DFT results

Q: What does r2SCAN with spin–orbit coupling give for Ga2AsSe4 in No. 126?
A: The valence-band spin splitting is 0.00 meV, the valence-band spin-splitting constant is 0.00 eV Å, the CB spin splitting is 0.00 meV and the coefficient α of the linear-in-k spin splitting in the conduction band is 0.00 eV Å.

Task: estimate the r2SCAN with spin–orbit coupling result for alumina in No. 13.
Answer: valence-band spin splitting 0.00 meV, valence-band spin-splitting constant 0.00 eV Å, CB spin splitting 0.00 meV and coefficient α of the linear-in-k spin splitting in the conduction band 0.00 eV Å

Q: What does r2SCAN with spin–orbit coupling give for C16H6O8Pb2 in No. 12?
A: The valence-band spin splitting is 0.00 meV, the valence-band spin-splitting constant is 0.00 eV Å, the CB spin splitting is 0.00 meV and the coefficient α of the linear-in-k spin splitting in the conduction band is 0.00 eV Å.

Q: What does r2SCAN with spin–orbit coupling give for RbCdAuSe2 in No. 67?
A: The valence-band spin splitting is 0.00 meV, the valence-band spin-splitting constant is 0.00 eV Å, the CB spin splitting is 0.00 meV and the coefficient α of the linear-in-k spin splitting in the conduction band is 0.00 eV Å.

Q: What does r2SCAN with spin–orbit coupling give for Ga4SnTe7 in No. 31?
A: The valence-band spin splitting is 20 meV, the valence-band spin-splitting constant is 0.33 eV Å, the CB spin splitting is 12 meV and the coefficient α of the linear-in-k spin splitting in the conduction band is 0.28 eV Å.

Task: estimate the r2SCAN with spin–orbit coupling result for C11H11N3O2S in No. 2.
Answer: valence-band spin splitting 0.00 meV, valence-band spin-splitting constant 0.00 eV Å, CB spin splitting 0.00 meV and coefficient α of the linear-in-k spin splitting in the conduction band 0.00 eV Å

Task: estimate the r2SCAN with spin–orbit coupling result for CeY2UO8 in No. 47.
Answer: valence-band spin splitting 0.00 meV, valence-band spin-splitting constant 0.00 eV Å, CB spin splitting 0.00 meV and coefficient α of the linear-in-k spin splitting in the conduction band 0.00 eV Å

Task: estimate the r2SCAN with spin–orbit coupling result for LiGeSe2 in P-1.
Answer: valence-band spin splitting 0.00 meV, valence-band spin-splitting constant 0.00 eV Å, CB spin splitting 0.00 meV and coefficient α of the linear-in-k spin splitting in the conduction band 0.00 eV Å